Simulation summary

Compound & Space group & System & Theory & Remark & Work function [eV] \\
\hline
NbIr2 & I41/amd & (001) surface, 6.0 Å film & LDA & - & 5.17 \\
Mg2ScZn(110) surface & No. 99 & 17.8 Å thin film & HSEsol & - & 3.55 \\
As2Ni8Sn(001) surface & No. 2 & 12.0 Å thin film & PBEsol & - & 4.89 \\
V3N2 & R-3c & (0001) surface, 4.7 Å film & HSE06 & - & 5.36 \\
Mg3Pt2Zr(110) surface & No. 26 & 11.2 Å thin film & PBEsol & - & 3.96 \\
F3InLi & - & (001)-oriented slab, thickness ≈ 13 Å, indices referred to the ordered cell, Ga substituted for the outermost In & r²SCAN & - & 5.59 \\
Ti2NbSn & Cmcm & (001) surface, 4.7 Å film & PBEsol & doubtful: the cells may differ in a second way, such as a distortion that only some of them made, so their differences needn't come from the stated change & 4.42 \\
Mg2Pd4Sn3(001) surface & No. 12 & 9.1 Å thin film & HSE12 & - & 4.82 \\
AsN2SZr4(11-20) surface & No. 187 & 5.1 Å thin film & r²SCAN+D3(BJ) & - & 3.43 \\
Ga6Hf10N(10-11) surface & No. 162 & 8.7 Å thin film & PBEsol & - & 3.65 \\
HfP3Y2(100) surface & No. 139 & 11.6 Å thin film & r²SCAN & - & 3.43 \\
rocksalt gadolinium phosphide(001) surface & - & 11.3 Å thin film & HSE06 & - & 3.97 \\
Al3AuRu2(110) surface & No. 123 & 4.3 Å thin film & PBEsol & - & 4.79 \\
GaIrV & - & (10-10)-oriented slab, around 12 Å in thickness, indices relative to the ordered structure's axes & r²SCAN & - & 4.66 \\
AuCaIn(100) surface & No. 62 & 10.9 Å thin film & WC & - & 2.14 \\
Hf5InRu4(110) surface & No. 123 & 9.0 Å thin film & HSE06 & - & 4.37 \\
MoNiSi(010) surface & No. 62 & 9.0 Å thin film & r²SCAN+SOC & - & 4.68 \\
Ni2SnZr(10-10) surface & No. 194 & 11.0 Å thin film & r²SCAN+rVV10 & - & 3.75 \\
Se2Te2TiZr & No. 10 & isolated sheet, 1 layer thick & r²SCAN+D3(BJ) & - & 5.11 \\
Ni2Ti3W(110) surface & No. 123 & 8.7 Å thin film & HSE06 & - & 4.38 \\
Al3Nb2Ni(10-10) surface & No. 194 & 8.9 Å thin film & r²SCAN & - & 4.07 \\
aluminium selenide & No. 156 & isolated sheet, 3L & LDA & doubtful & 6.57 \\
CaInPt2(10-10) surface & No. 194 & 7.9 Å thin film & rev-vdW-DF2 & - & 3.95 \\
Rh2Pt & P-3m1 & (0001) surface, 6.6 Å film & PBEsol & - & 5.26 \\